Calculated properties

AgBi5Te8 (F-43m, no. 216), temp. 300 K / r2SCAN+rVV10 / median free path (heat carriers): 14 nm / median speed (heat carriers): 0.88 km/s / median lifetime (heat carriers): 16 ps
Mg4Se3S (R3m, no. 160), temp. 300 K / r2SCAN+rVV10 / median free path (heat carriers): 73 nm / median speed (heat carriers): 2.5 km/s / median lifetime (heat carriers): 30 ps
AlMoO3 (P21/m), at 600 K / r2SCAN+U / median free path (heat carriers): 43 nm / median speed (heat carriers): 3.6 km/s / median lifetime (heat carriers): 11 ps
tetragonal rutile tin dioxide, temp. 300 K / r²SCAN / median free path (heat carriers): 79 nm / median speed (heat carriers): 3.8 km/s / median lifetime (heat carriers): 19 ps
Sr2Ga2O5 (Pbca, no. 61), temp. 300 K / r²SCAN / median free path (heat carriers): 42 nm / median speed (heat carriers): 3.1 km/s / median lifetime (heat carriers): 11 ps
Sr2MgP2 (Cmc2_1, no. 36), temp. 300 K / r2SCAN+rVV10 / median free path (heat carriers): 49 nm / median speed (heat carriers): 2.7 km/s / median lifetime (heat carriers): 17 ps
TmCuS2 (Pnma, no. 62), temp. 300 K / r²SCAN / median free path (heat carriers): 34 nm / median speed (heat carriers): 2.1 km/s / median lifetime (heat carriers): 14 ps
B2AsP (P-4m2, no. 115), temp. 300 K / r²SCAN / median free path (heat carriers): 730 nm / median speed (heat carriers): 4.6 km/s / median lifetime (heat carriers): 150 ps
CuMnSbS4 (Imma, no. 74), temp. 300 K / r²SCAN / median free path (heat carriers): 82 nm / median speed (heat carriers): 2.7 km/s / median lifetime (heat carriers): 22 ps
diphosphorus trisulfide (Pmn2_1, no. 31), temp. 300 K / r2SCAN+rVV10 / median free path (heat carriers): 15 nm / median speed (heat carriers): 2.5 km/s / median lifetime (heat carriers): 5.8 ps
AgNiIrF6 (P-31c, no. 163), temp. 300 K / r2SCAN+U / median free path (heat carriers): 9.0 nm / median speed (heat carriers): 1.7 km/s / median lifetime (heat carriers): 5.7 ps
Cs3Lu2Cl9 (R-3c, no. 167), temp. 300 K / r2SCAN+rVV10 / median free path (heat carriers): 11 nm / median speed (heat carriers): 1.4 km/s / median lifetime (heat carriers): 6.0 ps
MgMnSe2 (R3m, no. 160), temp. 300 K / r2SCAN+rVV10 / median free path (heat carriers): 120 nm / median speed (heat carriers): 2.2 km/s / median lifetime (heat carriers): 58 ps
In4GeSb2Te (I-42m, no. 121), temp. 300 K / r2SCAN+rVV10 / median free path (heat carriers): 140 nm / median speed (heat carriers): 1.8 km/s / median lifetime (heat carriers): 75 ps
Bi2CoMnO6 (C2/c, no. 15), temp. 300 K / r2SCAN+U / median free path (heat carriers): 20 nm / median speed (heat carriers): 2.2 km/s / median lifetime (heat carriers): 8.6 ps
MgGaAlO4 (P4122), at 300 K / r²SCAN / median free path (heat carriers): 230 nm / median speed (heat carriers): 5.2 km/s / median lifetime (heat carriers): 35 ps